ωB97X-V predicts that the reactant complex of the gas-phase ligand exchange Mo(N(CH3)2)4 + AlCl3 → Mo(N(CH3)2)3Cl + Al(N(CH3)2)Cl2 (calculated as a singlet) (remark: spin-contaminated) has a Al-N distance (bond that the reaction forms) of 1.92 Å and a Al-N Mayer bond order (bond that the reaction forms) of 0.68.